{"formula": "Sn2PtSe6", "sg": "C2/m", "case": "Cl(Se) (next to 1 Pt and 2 Sn), 1 in every 18 substituted", "xc": "hybrid DFT (HSE06)", "calculated maximum bandgap in the neighbourhood of the Fermi energy [eV]": 0.917, "calculated energy of the lowest unoccupied state relative to the highest occupied state [eV]": 0.000}